## 4H-SiC (space group P6₃mc) with 1.56% of the Si atoms replaced by As (7.6×10²⁰ cm⁻³), neutral dopants periodically arranged on quasi-cubic sites (4 C neighbors, symmetry 3m), undoped lattice constants from r2SCAN, SOC omitted
LAK on r²SCAN geometries results
remark: the same calculation in HSE06 missed its lab check; another form is close in energy, and other methods may prefer it
calculated change in the band gap (undoped host with as many electrons in jellium): -0.019 eV
optical effective mass (undoped host with as many electrons in jellium): 0.432 m_e
unscreened plasma energy (undoped host with as many electrons in jellium): 1.55 eV

## bare platinum(111), reaction MoCp2H2 → MoH2(C5H5)* + C5H5* (MoCp2H2 = bis(cyclopentadienyl)dihydridomolybdenum), surface cell area 1.07 nm²
rev-vdW-DF2//r²SCAN+rVV10 results
remark: r2SCAN+rVV10 missed its lab check on barriers; a higher saddle may lie on the way; its electronic state is in doubt; the adsorbed molecule has a nearly broken bond; the path was followed in a higher electronic state
activation barrier (from the adsorbed state): 0.38 eV

## bare copper(111), reaction [C8H17S]* + HfCl4 → Cl* + [C8H17S]HfCl3 at a full inhibitor layer of 1-octanethiol (bound by OctSH → C8H17S* + ½ H2; 6.1 per nm²), less one molecule per cell,, surface cell area 1.48 nm²
r²SCAN+rVV10 results
remark: not checked against measurements; from a constrained structure, not a true saddle; the products lie above the transition state; the top may be a constrained point on the way into the layer
transition-state energy (relative to the separated reactants): 0.77 eV

## amorphous Si3N4 with 4.3 NH2 and 4.3 NH per nm², O atom (bonded to 2 O) of intact adsorbed O3, coverage 0.86 per nm²
PBEsol ΔSCF on r²SCAN+rVV10 geometries results
remark: its lab check passed, but had no case like this; one small patch, and a learned potential made the glass; the surface is metastable, as it has a lower form; at best metastable, as a reacted form is lower; less sure, as electrons probably drifted into a level that the hole pulls down
core-level O 1s binding energy (from the vacuum level of the adsorbate-free surface, calibrated to one measured line): 537.85 eV

## amorphous InGaZnO4 (cooled at 270 K/ps), In atom (bonded to 6 O; 3.88 Å from the defect) at an O vacancy holding one H (charge +1; as H on metal; the missing O was bonded to 2 In and 2 Ga; nearest metals Ga at 1.8 Å, In at 2.1 Å, Ga at 2.3 Å, In at 2.5 Å and In at 3.6 Å)
r2SCAN results
remark: such values missed their lab check, which had only other elements; a learned potential made the glass
quadrupole coupling C_Q of ¹¹⁵In: 228 MHz
field-gradient asymmetry η: 0.60

## clean (0001) surface of ruthenium, surface Ru atom (bonded to H and 9 Ru, and to Al of the adsorbate; 0.1 Å above the adsorbate-free surface's top heavy atom) beside intact adsorbed AlHMe2, at a coverage of 0.99/nm²
PBEsol ΔSCF on r²SCAN+rVV10 geometries results
remark: its lab check passed, but had no case like this; at best metastable, as a reacted form is lower
core-level Ru 3d5/2 binding energy (from the Fermi level, calibrated to one measured line): 279.74 eV
core-level Ru 3d5/2 binding-energy shift (relative to the substrate's own line): -0.26 eV

## dissociation of adsorbed C$_{2}$H$_{2}$ into 2 adsorbed CH on Ir(111) at a Si precoverage of 16.5 nm⁻², supercell area of 1.03 nm²
optB88-vdW//rev-vdW-DF2 results
remark: not checked against measurements; the surface itself rearranges; the layer rearranges into a lower form than its reference; the layer has a lower arrangement that the search missed; the layer is metastable
reaction energy (each species adsorbed separately): -1.86 eV

## bare α-Al2O3(0001), C atom (bonded to 3 H and Si; one of 3 alike) of intact adsorbed SiMe3(NMe2), coverage 0.73 per nm²
r²SCAN+rVV10 results
bond length C-H: 1.09 Å
bond length C-Si: 1.86 Å
height above the adsorbate-free surface's top heavy atom: 3.0 Å

## ligand-exchange pathway from Nb(CH$_{3}$O)$_{5}$ + SiH$_{2}$Cl$_{2}$ to Nb(CH$_{3}$O)$_{4}$Cl + SiH$_{2}$ClOCH$_{3}$ in the gas phase
PW6B95-D3(BJ)//ωB97X-D3(BJ) results
remark: not checked against measurements; a lower saddle may exist
transition-state enthalpy at 298 K (relative to the separated reactants, singlet path, step 2 of 2): -42.7 kJ/mol

## cubic BAs, Se$_{As}$, defect charge +1, concentration 1e20 cm⁻³, carrier-phonon scattering not included
PBEsol (partly with r²SCAN force constants) + T-matrix and Boltzmann transport results
remark: the same calculation in r2SCAN missed its lab check on dopants that give free carriers
mean phonon-defect scattering rate from the mass change alone (1.5 THz): 0.00077 ns⁻¹
mean phonon-defect scattering rate from the mass change alone (2 THz): 0.0027 ns⁻¹
mean phonon-defect scattering rate from the mass change alone (3 THz): 0.019 ns⁻¹
mean phonon-defect scattering rate from the mass change alone (4 THz): 0.13 ns⁻¹
mean phonon-defect scattering rate from the mass change alone (6 THz): 0.53 ns⁻¹
mean phonon-defect scattering rate from the mass change alone (8 THz): 0.81 ns⁻¹

## gaseous RhF(NH2), name: amidofluororhodium
r²SCAN-D4//ωB97X-D3(BJ) results
remark: not checked against measurements
anion vertical detachment energy: 2.08 eV

## trimethylsilylated α-cristobalite SiO$_{2}$(101) (2.4 OSiMe3/nm², 2.4 OH/nm²), Cl atom (bonded to Ta; Cl-Ta 2.32 Å; one of 4 alike) of intact adsorbed TaCl5, at a coverage of 0.61/nm²
HSE06 ΔSCF on r²SCAN+rVV10 geometries results
remark: not checked against measurements; one of several forms of this termination
core-level Cl 2p3/2 binding-energy shift (relative to Cl bonded to Ta in gaseous TaCl5, 2.27 Å from its heavy neighbour): -2.34 eV

## amorphous AlN
r²SCAN on r²SCAN+rVV10 cells results
remark: a learned potential made the glass
static dielectric constant: 9.71
electronic dielectric constant: 4.26

## bare buckled-dimer Ge(100), p(2×2) cell, following HF adsorption to 6.3 × 10¹⁴ molecules cm⁻², removal of one surface atom as GeF4(g), 1.28 nm² supercell
rev-vdW-DF2//r²SCAN+rVV10 results
remark: not checked against measurements; a rebuilt layer, which a real surface needn't reach; an upper bound
removal energy (at the easiest site found, with any ligands taken from the surface): 2.66 eV

## gaseous Ge(CH2SiMe3)Cl3⁺, doublet, cation of: trichloro(trimethylsilylmethyl)germane
ωB97X-D3(BJ) results
Hirshfeld charge on the Ge atom: 0.45 e
Hirshfeld charge on the trimethylsilylmethyl ligand: 0.77 e
least positive Hirshfeld charge on one Cl atom: -0.08 e
most positive Hirshfeld charge on one Cl atom: -0.06 e
Hirshfeld spin population on the Ge atom: 0.02
Hirshfeld spin population on the trimethylsilylmethyl ligand: 0.97

## RP-structured Ba$_{2}$ZrO$_{4}$, epitaxial (001) film at -2% misfit strain, I4/mmm symmetry, axes referred to the undistorted Ruddlesden-Popper cell, a ≤ b
PBEsol results
remark: not checked against measurements; its symmetry isn't settled
lattice constant a: 4.092 Å
lattice constant b: 4.092 Å
lattice constant c: 13.518 Å
volume per formula unit: 113.16 Å³
mean bond angle at the anions that join octahedra: 180.0 degrees